[rev-vdW-DF2] reaction Mo((CH3)3CN)2(N(CH3)2)(NH3)* → Mo((CH3)3CN)2(NH3)* + N(CH3)2* on Mo/N-terminated β-Mo2N(001) (remark: this method missed its lab check; the program warned about an electronic state; the barrier may be too low, as DFT didn't follow the whole path): energy barrier for the surface reaction from the adsorbed initial state = 0.94 eV
[r2SCAN+rVV10] otherwise H-covered Ge(110), gain peak (mostly the antisymmetric deformation of CH3 bonded to Si) in the infrared difference spectrum (after less before, reacting groups only, field normal to the surface, 20 cm-1 line width) of the step SiH3CH3(g) → SiH2CH3* + H* (at two bonded surface atoms (bare Ge and bare Ge)), 1.4 nm² cell (remark: the product may have lower forms): harmonic normal-mode frequency = 1439 cm-1
[PBEsol + Boltzmann transport with a constant mean free path] tetragonal YNiB4 (space group I4/mmm), r2SCAN-relaxed structure (remark: the same calculation in r2SCAN missed its lab check; a component's sign depends on the scattering that is assumed): normal Hall coefficient at 295 K (low field along a, negative for n-type conduction) = -1.54 ×10⁻¹⁰ m³/C, ordinary Hall resistivity per unit field ρH/B at 295 K for weak B along c (negative for electron-like conduction) = -10.9 ×10⁻¹⁰ m³/C, 295 K ordinary Hall coeff. (low field, avg. over directions, − for electrons, + for holes) = -4.66 ×10⁻¹⁰ m³/C
[detailed balance with unit sticking on optB88-vdW//rev-vdW-DF2] MoO2F* on Mo(111) (remark: the same calculation in rev-vdW-DF2 missed its lab check on binding energies): log₁₀ of the desorption rate coefficient in s⁻¹ at 200 °C = -50.0, log₁₀ of the desorption rate coefficient in s⁻¹ at 300 °C = -37.9, log₁₀ of the desorption rate coefficient in s⁻¹ at 400 °C = -29.5
[HISS] monoclinic HfZrO4 (space group Pc), tungsten dopant on a hafnium site, N↑ − N↓ equivalent to 1 μB at q = -5 and 0 μB at q = -6 (remark: one charge is never the lowest (negative U); the same atoms are lower as another defect; a lower electronic state was found; an unsure charge correction; the host also self-traps holes; such values missed their lab check): vertical photoluminescence energy for hole capture at charge -6 = 5.23 eV
[ωB97M-V//ωB97X-D3(BJ)] ligand-exchange pathway from Nb(CH3O)5 + Si2H6 to NbH(CH3O)4 + CH3OSiH2SiH3 in the gas phase (remark: not checked against measurements): ΔHr(T = 298 K) = 35.5 kJ/mol, Gibbs free energy change for the reaction at 100 °C and 1 bar = 28.1 kJ/mol, Gibbs free energy change for the reaction at 200 °C and 1 bar = 26.8 kJ/mol, Gibbs free energy change for the reaction at 300 °C and 1 bar = 25.8 kJ/mol, Gibbs free energy change for the reaction at 400 °C and 1 bar = 24.8 kJ/mol
[transition-state theory on r2SCAN+rVV10] Ru(0001) with 1 ML of H in fcc hollow sites, MoCl5 adsorbed, 1.01 nm² surface unit cell, gas-phase pressure of 10 Pa (remark: not checked against measurements; another reaction may be faster; crowded by its periodic images; the adsorbed molecule is an ion): base-10 logarithm of the equilibrium fractional coverage of the intact adsorbate at 250 °C, without reactions = -5.6
[GGA-PBEsol] perovskite-structured CaHfO3, epitaxial (111) film, 0% in-plane biaxial strain, P21/c symmetry (remark: not checked against measurements): wavenumber of the lowest-lying optic mode at the Brillouin-zone centre (20-atom cell, no LO–TO splitting) = 80 cm-1, highest Γ-point optical phonon frequency (20-atom cell, without LO-TO splitting) = 787 cm-1
[transition-state theory on HSE06-D3(BJ)//r2SCAN+rVV10] a-Si3N4 with 4.3 NH2/nm² and 4.3 NH/nm², reaction Ru(PhEt)(Et-chd) → Ru(PhEt)* + Et-chd (Ru(PhEt)(Et-chd) = (1-ethyl-1,4-cyclohexadiene)(ethylbenzene)ruthenium) at a full inhibitor layer of butanal (bound by butanal → C4H8O*; 0.9 per nm²), 1.16 nm² surface unit cell, gas-phase pressure of 10 Pa (remark: not checked against measurements; from a constrained structure, not a true saddle; its edge-sharing tetrahedra may be unusually reactive; one patch of a glass that a learned potential made; the slab has a lower form; with estimated vibrations): log10 of the net rate per site in s⁻¹ at 150 °C, ignoring competing reactions = -15.3, log10 of the net rate per site in s⁻¹ at 250 °C, ignoring competing reactions = -11.3, log10 of the net rate per site in s⁻¹ at 350 °C, ignoring competing reactions = -8.7
[ωB97M-V/SMD//B3LYP-D4] the third transition state in the aqueous cleavage of the Si-N bond of Si(NH2)2F-NH2 (a cluster model of silicon nitride) by H3PO4, 3 further explicit waters, etchant at 1 mol/L, associative path; at this point: Si-O forms: Si-N Wiberg bond order (bond to the leaving group) = 0.51, partial charge on the central Si from IAO population analysis = 1.86 e, IAO charge on the leaving N = -0.76 e, WBI of the forming Si–O bond = 0.07
[r2SCAN with HSE06 band edges + a hydrogenic model with r2SCAN's band mass] rhombohedral ZnInGaO4 (space group R3m), fluorine dopant on an oxygen site, 3a site coordinated by 1 Ga and 3 Zn, average neighbour distance 1.98 Å, at the chemical potentials giving the lowest formation energy, μ_F = -3.83 eV and μ_O = -3.07 eV referenced to the elements (remark: not checked against measurements): defect formation energy at the valence band maximum (q = 0) = 0.21 eV
[r2SCAN+rVV10] clean W(110), reaction [C4H10O3P]H* + HfCp2Me2 → [C4H10O3P]Hf(C5H5)2Me* + CH4 (HfCp2Me2 = bis(cyclopentadienyl)dimethylhafnium) at a full inhibitor layer of butylphosphonic acid (bound by BuPO3H2 → PC4H10O3* + ½ H2; 5.4 per nm²), surface cell area 1.48 nm² (remark: not checked against measurements; from a constrained structure, not a true saddle): saddle-point energy relative to the isolated reactants = 4.35 eV, transition-state energy relative to the adsorbed state = 4.96 eV
[rev-vdW-DF2] atomic C on the Al-terminated RuAl(100) surface, 1.4 C atoms/nm², most stable site: height of the carbon atom over the uppermost atoms of the pristine surface = 0.84 Å, nearest-neighbor C–Al distance = 2.07 Å, nearest-neighbor C–Ru distance = 2.39 Å, C Bader charge = -2.39 e
[rev-vdW-DF2] Ta(CH3)3(NH2)Cl2 on N-terminated ε-TaN(10-11) (remark: a bond is so stretched that an adsorbate may be little more than its pieces; a pose with a barely broken bond is lower; some starts fell apart, so it may be short-lived): smallest bond length between N of the adsorbate and Ta of the surface = 2.17 Å, maximum Ta-C bond length within the adsorbate = 2.55 Å, C-H bond length of the adsorbed species = 1.16 Å, Ta-H bond length of the adsorbed species = 2.25 Å, maximum Ta-Cl bond length within the adsorbate = 2.65 Å, Ta-N bond length of the adsorbed species = 2.14 Å
[r2SCAN+rVV10] Hf0.5Zr0.5O2 in the polar orthorhombic Pca2_1 structure doped with Sn at 6.25% of cation sites and containing uncompensated O vacancies at 1.56% of O sites, stress-free, one SQS (Hf15Zr15Sn2O63), homogeneous switching, polar layers become spacers and spacers become polar (remark: not checked against measurements): energy of the switched state relative to the initial state, with the dopant sites unchanged = 18.9 meV per formula unit, ½ΔP on switching, c-axis component = 50.2 μC cm⁻²
[PBEsol on rescaled r2SCAN geometries] added fluorine atom in amorphous Ta4N5, in one cell, at the highest saddle of the easiest endless path, with nearby atoms Ta 2.01, Ta 2.09, N 2.18, Ta 2.31 Å away, without zero-point energy (remark: not checked against measurements; an unconverged hop may be higher; for H in metallic glasses such barriers are mostly above the measured ones; a learned potential made the glass): Ea,perm (per atom, vs. F2 gas) = -1.43 eV
[r2SCAN+rVV10] 2-atom Mn cluster on the bare TiN(100) surface, lowest-energy geometry found, no chemical reaction with the support (remark: this method missed its lab check): cluster binding energy per atom vs. separated adatoms on the surface (positive = bound) = 0.44 eV, E_(N−1) + E1 − EN (adsorbed clusters and isolated adatom) = 0.88 eV, per-atom atomisation energy of the adsorbed cluster into gas-phase atoms, leaving the clean slab = 2.04 eV
[r2SCAN+rVV10] isolated Al2O3(001) slab of 6 cation layers built from the θ phase (C2/m), 2×1 slab with HF adsorbed on both sides, 3 per 34 Å² on each, indexed to a 11.8 × 2.9 × 5.6 Å cell (remark: not checked against measurements): surface stress along the 5.81 Å cell edge (tensile positive) = -0.49 N/m, surface stress f⊥ (perpendicular to the 5.81 Å cell edge, positive for tension) = -0.01 N/m, absolute value of the shear surface stress τxy with x parallel to the 5.81 Å lattice vector = 0.01 N/m
[RPBE//r2SCAN+rVV10] clean AlN(10-10), neutral Be atom on Al's site, 1.23 nm² cell (remark: r2SCAN+rVV10 missed its lab check; a carrier lies partly on the slab's underside; may include the trapping of the dopant's carrier): E(top layer) − E(layer 6) = -1.85 eV, segregation energy from the 6th to the 3rd atomic layer, negative if favorable = -0.40 eV
[r²SCAN] amorphous In-Ga-Zn oxide (In:Ga:Zn = 2:1:2), Zn atom (bonded to 3 O and 1 H; to 4 O without the defect; 1.94 Å from the defect) at an O vacancy holding one H (charge +1; as H on metal; the missing O was bonded to 1 In, 1 Ga and 1 Zn; nearest metals Ga at 1.8 Å, Zn at 1.9 Å, In at 2.2 Å, In at 3.5 Å and Ga at 3.5 Å) (remark: such values missed their lab check; a learned potential made the glass): electric quadrupole interaction constant C_Q(⁶⁷Zn) = 33.0 MHz, asymmetry parameter of the nuclear quadrupole interaction = 0.70
[DFT-LDA] perovskite-structured NdScO3, Pnma cell relaxed at zero pressure then held fixed, pseudocubic frame with a ≤ b ≤ c, single-domain state at 0 K: static k-value in the a direction = 23.6, static dielectric constant along b = 23.7, zero-frequency relative permittivity for E ∥ c = 23.7
[scalar-relativistic r2SCAN] F–Cs pair (neutral atoms, isolated), lowest state found, referenced to the free atoms (remark: not checked against measurements): interaction energy at a separation of 1.8 Å = -3.005 eV, interaction energy at a separation of 2 Å = -4.664 eV
[ωB97M-V//ωB97X-D3(BJ)] gaseous SiMeI, name: iodo(methyl)silicon (remark: not checked against measurements): ionisation energy (vertical) = 8.65 eV, first adiabatic ionization energy = 8.31 eV, vertical electron affinity (VEA) = 0.89 eV, AEA = 1.10 eV, anion vertical electron detachment energy (VEDE) = 1.20 eV
[DD-r2SCAN] wurtzite GaN, boron dopant on a gallium site next to a boron dopant on a gallium site, most favourable atomic arrangement for each defect charge (remark: the pair may not be bound; its two charges lie on unlike sites or axes; not checked against measurements): charge-state transition level (0/+) referenced to the VBM = 1.20 eV, ∂(ε(+1/0) − E_VBM)/∂P = -43 meV/GPa, shift per unit pressure of the (+1/0) trap depth measured from the conduction band edge, EC − ET = 81 meV/GPa